Calculated properties

Crystal  Space group  System  Method  Remark  Result  measured
(100)-oriented B₄TaW₃ surface  Cm, #8  -  r2SCAN  -  γ_surf 2.79 J m-2  -
CaGe₃  R3̄m, #166  -  r2SCAN+rVV10  -  shear modulus of elasticity 41 GPa; Young's modulus 99 GPa  -
In₂Na₂O₅Sr  C2/m, #12  -  r2SCAN  -  calculated band gap 2.74 eV  -
(001)-oriented GeRu₂Si surface  Pmma, #51  -  r2SCAN  on (001), next to Ru  r2SCAN H₂O(g) dissociative chemisorption barrier 0.90 eV; dissociation barrier of adsorbed H₂O (r2SCAN) 1.16 eV; E_TS(H₂O dissociation, r²SCAN) 0.9 eV  -
(001)-oriented AgHZr surface  P4/nmm, #129  -  RPBE  -  E_ad of H using RPBE -0.02 eV; E_ad of N using RPBE -0.21 eV; DFT-RPBE ΔΔE_ads(H − N) 0.20 eV  -
CoMnRhSb  P4/nmm, #129  neutral Co-site vacancy (V(Co))  r2SCAN  -  total magnetic moment difference (cell with one vacancy minus perfect cell) -2.97 μB  -
(311)-oriented cubic Laves phase Ir₂Sr surface  -  -  r2SCAN  -  γ_surf 1.43 J m-2  -
Cu₄SiSnTe₆  P1, #1  -  r2SCAN+rVV10  -  cell volume per atom 26.9 Å³ per atom  -
Ca₃Mn₈O₁₆Sr  Pmn2₁, #31  -  a search for hops corrected in HSE06 (with a learned potential, which alone relaxed some or all structures)  -  E_m(V_Ca) along the lowest-barrier path (HSE06) 0.97 eV  -
brownmillerite In₂O₅Sr₂  Ima2, #46  -  HSE06  -  calculated lowest direct bandgap 2.31 eV; calculated E_g^SOC 2.31 eV  -
GeIn₂N₄Zn  I4̄, #82  -  DD-RSH-CAM with spin-orbit coupling  -  calculated minimum direct energy gap less the fundamental gap with the dielectric-dependent range-separated hybrid DD-RSH-CAM 0.00 eV  -
GaO₆Y₃  Cmc2₁, #36  -  HSE06  -  net magnetization 0.00 μ_B/atom  -
Be₄KP₃  R3̄m, #166  -  r2SCAN  -  shear modulus of elasticity 53 GPa; Young's modulus 127 GPa  -
(103)-oriented Co₂FeTi surface  P4/mmm, #123  -  r2SCAN  -  work function 4.27 eV  -
(112̄2)-oriented Bi₃La₅ surface  P6₃/mcm, #193  -  r2SCAN+rVV10  -  γ_surf 0.90 J m-2  -
Al₄Ni₃O₉  C2/m, #12  -  r2SCAN  -  cell volume per atom 9.4 Å³ per atom  -
La₂MgSe₃Te  Pnma, #62  Ca dopant on a La site (Ca(La))  the study of a defect (r2SCAN, against HSE06's band edges, with one trapped carrier's self-interaction removed)  -  E_form (mid-gap Fermi level, growth conditions favoring the defect) 0.29 eV  -
(001)-oriented In₂Zr surface  I4₁/amd, #141  slab: large  r2SCAN  -  meta-GGA (r2SCAN) adsorption energy for *H 0.05 eV; meta-GGA (r2SCAN) adsorption energy for *N -1.02 eV; hydrogen adsorption energy minus nitrogen adsorption energy with the r2SCAN meta-GGA functional 1.07 eV  -
MnAl  I41/amd  -  r2SCAN  -  crystallographic density D_x 4.88 g/cm³; decomposition energy (negative if stable) 37 meV per atom; cohesive energy 3.70 eV/atom; DOS(E_F) 0.36 per eV per atom  MnAl (τ (L1_0), P4/mmm): density 5.2 g/cm³
Al₂GeP₄Zn  I4̄, #82  -  r2SCAN  -  shear modulus of elasticity 53 GPa; Young's modulus 133 GPa  -
Sr3Ni4  C2/m  (001) surface  RPBE  -  E_ad of H using RPBE -0.64 eV; RPBE E_ad(CO) -0.87 eV; RPBE ΔΔE_ads (H − CO) 0.22 eV  -
K₂LaO₁₀Sb₃  Pnn2, #34  -  r2SCAN  -  net magnetization 0.00 μ_B/atom  -
HfIr₃  Pm3̄m, #221  double counting: fixed, kelvin: 600, wavelength: 633  r2SCAN+DMFT at 600 K with a fixed double counting  -  calculated paramagnetic-state gap in the dynamical mean-field theory calculation of optical properties 0.0 eV; reflectivity at 633 nm (DMFT) 56 %  -
Ge₁₃Li₃Mg₂₂Ti  R3, #146  -  r2SCAN  -  E_f -0.35 eV/atom  -
La₂PaS₁₀Th₆  C2/m, #12  -  r2SCAN  -  shear modulus of elasticity 38 GPa; Young's modulus 101 GPa  -
CuLi₄Mg₂Rb₅S₉TeZn₃  Imm2, #44  -  r2SCAN+rVV10  -  net magnetization 0.00 μ_B/atom  -
Hf₂Ir₂Rh₅Sb₇Ta₄  C2, #5  -  MS2  -  cell volume per atom 20.4 Å³ per atom  -
Be₂CuHg₂InTe₆  C2, #5  -  HSE06 with spin-orbit coupling  -  calculated band gap 1.22 eV  -
I₆IrNaPb  P312, #149  -  r2SCAN  -  net magnetization 0.00 μ_B/atom  -
SeSi₅  Cmcm, #63  -  r2SCAN+rVV10  -  net magnetization 0.00 μ_B/atom  -
Ca₇Ge₆La₄  C2/m, #12  -  r2SCAN  -  shear modulus of elasticity 27 GPa; Young's modulus 67 GPa  -
(111)-oriented B₂CoCr₂ surface  Cmmm, #65  -  RPBE  -  E_ad of H using RPBE -0.68 eV; E_ad of N using RPBE -1.08 eV; DFT-RPBE ΔΔE_ads(H − N) 0.40 eV  -